{"compound": "LaSrO₂Br", "space_group": "Cmcm", "method": "Boltzmann equation in r²SCAN", "share of the lattice thermal conductivity that is tunnelling between modes at 300 K by the Boltzmann equation in r2SCAN [%]": 9.95, "ratio of the best direction's lattice thermal conductivity to the worst's at 300 K by the Boltzmann equation in r2SCAN": 5.70, "lattice thermal conductivity in its worst direction at 300 K by the Boltzmann equation in r2SCAN [W/(m K)]": 0.48, "mean width of the phonons, as a share of their frequency, at 300 K by the Boltzmann equation in r2SCAN [%]": 7.19, "mean lattice thermal conductivity at 300 K by the Boltzmann equation in r2SCAN [W/(m K)]": 1.76}
{"compound": "AlNb₄C₃ MAX phase", "method": "DFT-r2SCAN", "phonon-limited resistivity at 300 K [μΩ cm]": 42.4, "observed": "resistivity 75 μΩ cm (300 K)"}
{"compound": "Ga₂Co₂₁B₆", "space_group": "Fm3̄m", "method": "revTPSS", "volume [Å³/atom]": 9.5}
{"compound": "Zr₂InSe₄", "space_group": "P2/m", "method": "DFT-r2SCAN", "bulk modulus [GPa]": 32}